First-principles data

Compound  Symmetry  Functional  B_0 [GPa]  observed
V2PtC (vanadium platinum carbide)  P6_3/mmc, no. 194  r2SCAN  259  -
MAX-phase Ti2GeC  -  r2SCAN  166  bulk modulus 211 GPa (298 K, compression)
YPd4Al8  I4/mmm  r2SCAN  133  -
Hf3ZnO (hafnium zinc oxide)  Pm-3m, no. 221  r2SCAN  149  -
MgSc6Si2S14  P3  r2SCAN  70  -
TiNiPt6 intermetallic  P4/mmm, no. 123  r2SCAN  244  -
Mn2FeMoO6  P1  r2SCAN+U  162  -
La2PtSi3  P6/mmm  r2SCAN  103  -
HfMn3 intermetallic  P3m1, no. 156  r2SCAN  83  -
cubic Sr3Al2O6  -  r2SCAN+rVV10  103  -
Mg3MnNi2 intermetallic  Fd-3m, no. 227  r2SCAN  76  -
NiAsO3  P-31m, no. 162  r2SCAN+U  103  -
ThAsN  P2_1/m, no. 11  r2SCAN  66  -
Fe13Ga3 intermetallic  Amm2, no. 38  r2SCAN  152  -
Co2GeP  P2_1/c, no. 14  r2SCAN  193  -
Mn2Ga5 intermetallic  P4/mbm, no. 127  r2SCAN  84  -
NdCoSi3 (neodymium cobalt silicide)  I4mm, no. 107  r2SCAN  126  -
KMgP (potassium magnesium phosphide)  P6_3/mmc, no. 194  r2SCAN  31  -
Ba(BrO3)2  C2/c  r2SCAN+rVV10  24  -
CuAl2-type Ta2Ni  I4/mcm  r2SCAN  232  -
MgCdSn2As4 (magnesium cadmium tin arsenide)  I-4, no. 82  r2SCAN+rVV10  56  -
NaFe4B4  P42/n  r2SCAN  140  -
double perovskite Sr2CuTeO6  -  r2SCAN+U  134  -
Y3Co8Sn4  P63mc  r2SCAN  111  -
Rb2KZn2F7 (rubidium potassium zinc fluoride)  I4/mmm, no. 139  r2SCAN  57  -
LuPtIn intermetallic  P-62m, no. 189  r2SCAN  118  -
(C4H6O4)(CH4ON2)  P-1  r2SCAN+rVV10  16  -
ferroelectric RbH2PO4  Fdd2, no. 43  r2SCAN  27  -
LiAg5Au4  Cmmm  r2SCAN  111  -
FeNi7  Fm-3m  r2SCAN  215  -
Sr2P2Se6  P2_1/c, no. 14  r2SCAN  30  -
CuZnP4O12  C2/c  r2SCAN+U  67  -